Computed values

crystal	theory	remark	spin moment of Rh [μB]
B2 RhHo	vdW-DF2	4f moments left out	0.00